We ran r²SCAN on an O atom (bonded to 3 In and 1 Zn; 3.99 Å from the defect) at interstitial H (charge -1; as a hydroxyl; nearest metals Ga at 2.4 Å, Zn at 2.5 Å, Zn at 2.5 Å, Zn at 2.9 Å and Ga at 3.1 Å) in low-density a-InGaZnO4 (ρ = 5.53 g/cm³) (remark: not checked against measurements; a learned potential made the glass; it may ionize in a larger cell; metals trap two of the electrons, and in HSE06 such forms are almost never as stable as charge +1; includes a lasting rearrangement of the glass; without the cell's charged background, about 0.2 eV higher per unit of positive charge; with the core hole its sign may differ) and found that its initial-state O 1s core-level binding energy shift relative to the O average in the defect-free film is 0.42 eV and its initial-state oxygen 1s core-electron binding energy minus that of the same atom without the defect is 0.34 eV.